compound	space group	case	theory	remark	highest zone-center phonon [cm⁻¹]
ZnSnPbCl6	P312	on the lattice of CdSnPbCl6	DFT (PBEsol)	without LO-TO splitting	229